First-principles data

We ran PBE0-D3(BJ)/SMD//B3LYP-D4 on Si-O bond breaking by F⁻(aq) in SiO2 modeled as a Si(OSiH3)2Cl-OSiH3 cluster (3 extra explicit H2O, [etchant] = 1 M, associative pathway) (remark: this method missed its lab check) and found that its ΔG_IM relative to the sum of the isolated reactants (adduct intermediate, T = 25 °C) is 11.5 kJ/mol and its Gibbs free energy change from the separated reactants to the product complex at 25 °C is 14.4 kJ/mol.
When acetic acid-induced Si–O scission in Si(OSiH3)F2-OSiH3 (a cluster mimicking SiO2) in aqueous medium (3 extra explicit H2O, [etchant] = 1 M, associative pathway) is calculated with ωB97M-V/SMD//B3LYP-D4 (remark: this method missed its lab check), the ΔG_IM relative to the sum of the isolated reactants (adduct intermediate, T = 25 °C) is 41.2 kJ/mol.
We ran LC-ωPBE-D3(BJ)/SMD//B3LYP-D4 on the aqueous oxidation of the Ga-P bond of Ga(OH)2(H2O)-PH2 (a cluster model of GaP) by Cl2 (3 further explicit waters, etchant at 1 mol/L, multistep oxidation) (remark: this method missed its lab check; includes the metal's uptake of water; the metal may hold too few waters) and found that its Gibbs energy of the intermediate relative to the separated reactants (with the bond whole and no new group other than water on the metal after the oxidant has split, 25 °C) is -232.3 kJ/mol.
We ran ωB97M-V/SMD//B3LYP-D4 on the aqueous oxidation of the Si-Si bond of SiH2(NH2)-SiH3 (a cluster model of silicon-rich nitride) by peracetic acid (reactants plus 3 explicit H2O, etchant conc. 1 M, multistep oxidative route) (remark: this method missed its lab check) and found that its ΔG_IM relative to the sum of the isolated reactants (adduct intermediate, T = 25 °C) is -19.1 kJ/mol, its free energy of the second TS referenced to infinitely separated reactants (2 Si–O bonds form, Si–Si and O–O break) at 25 °C is 25.9 kJ/mol and its Gibbs free energy change from the separated reactants to the product complex at 25 °C is -559.2 kJ/mol.